Crystal & Case & Theory & Remark & ZPE(product) − ZPE(separated reactants) [eV] \\
\hline
bare Si(001)-(2×1) surface with rebonded SB steps & reaction SiH3CH3(g) → SiH2CH3* + H* (dissociative adsorption) at two neighbouring rebonded atoms at a step's foot (bare Si and bare Si), A = 4.73 nm² per surface cell & r²SCAN+rVV10 & a structure isn't fully relaxed; the steps were kept buckled, though a level form with spins is lower in some methods & 0.05 \\